First-principles data

HfZr2N3 [P-3m1] by DFT (PBE) (remark: doubtful: it includes the strain energy of another functional's geometry) => energy relative to the P-6m2 order 0.953 meV/atom
2H-WSSe by SevenNet-l3i5+D3(BJ) (machine-learned potential) => energy relative to the P-6m2 order 3.168 meV/atom
VMo2N3 [P6_3/mmc] by AM05+SOC (remark: doubtful: it includes the strain energy of another functional's geometry) => energy relative to the P-6m2 order -13.45 meV/atom
GeTiO4 [P-3m1], P-3m1 order with 62% unlike pairs by LDA+U => energy relative to the P-6m2 order 14.48 meV/atom
HfNbN2 [Pmmn] by PW91 (remark: doubtful: it includes the strain energy of another functional's geometry) => energy relative to the P-6m2 order -26.29 meV/atom
MoSeTe [P3m1], P3m1 ordered phase, 14% dissimilar pairs by PET-OMAD-S (machine-learned potential) (remark: doubtful: it includes the strain energy of another functional's geometry) => energy relative to the P-6m2 order -3.392 meV/atom
TaNbC2 [Imm2] by DFT-LDA (remark: doubtful: it includes the strain energy of another functional's geometry) => energy relative to the P-6m2 order -0.483 meV/atom
LaIBr [P-3m1], P-3m1 ordered phase, 25% dissimilar pairs by vdW-DF-cx (remark: doubtful: it includes the strain energy of another functional's geometry) => energy relative to the P-6m2 order -2.003 meV/atom
NiCu [Pmma] by DFT (PBEsol) => energy relative to the P-6m2 order 27.21 meV/atom
MoSSe [P-3m1] by DFT (PBE) (remark: doubtful: it includes the strain energy of another functional's geometry) => energy relative to the P-6m2 order -2.227 meV/atom
HfZrN2 [Pmma] by PET-OMat-S (machine-learned potential) => energy relative to the P-6m2 order 4.208 meV/atom
CoAg [Pmmn] by EAM (force field) (remark: doubtful: it relaxed to a cell whose proportions differ from the given one's by over 8%) => energy relative to the P-6m2 order -10.90 meV/atom
VMnAlC [P3m1], P3m1 ordered phase, 17% dissimilar pairs by DFT (PBEsol) (remark: doubtful: it includes the strain energy of another functional's geometry) => energy relative to the P-6m2 order -7.253 meV/atom
Ni4AlAs3 [P-3m1], P-3m1 ordered phase, 25% dissimilar pairs by DFT (PBE) (remark: doubtful: it includes the strain energy of another functional's geometry) => energy relative to the P-6m2 order -0.339 meV/atom
LiPb [Pmmn] by PBE+D3(BJ) (remark: doubtful) => energy relative to the P-6m2 order 17.32 meV/atom